An O atom (in C4H8O; bonded to C, and to Si of the surface) of reacted butanal (turned into C5H11O (with CH3 from the slab, on Si)) on a-SiO2 with CH3 bonded to surface Si at 4.1 groups/nm² (coverage = 0.69/nm2) was studied in PBEsol ΔSCF on r2SCAN+rVV10 geometries (remark: its lab check passed, but had no case like this; one small patch, and a learned potential made the glass; other products may be lower), where its binding energy Eb of the oxygen 1s level with respect to the vacuum level of the surface without adsorbates (calibrated to one measured line) equals 536.80 eV and its O 1s relative binding energy (substrate line set to zero) equals -0.51 eV. A surface O atom (bonded to 4 Hf; 2.6 Å below the surface's top heavy atom; one of 4 alike) of bare (001) surface of monoclinic HfO2 was studied in r2SCAN ΔSCF on r2SCAN+rVV10 geometries (remark: its lab check passed, but had no case like this; the surface is metastable, as it has a lower form), where its O 1s binding energy (referenced to the vacuum level, calibrated to one measured line) equals 536.13 eV, its O 1s relative binding energy (substrate line set to zero) equals 0.08 eV, its initial-state term of ΔEB(O 1s) relative to the substrate line equals 0.03 eV and its O 1s core-level shift from the substrate line (final-state part only) equals 0.05 eV.